DFT results

## Ba3Cu2HgO6 [P4/mmm]
r²SCAN results
effective mass of electrons in the (001) plane: 0.57 m_e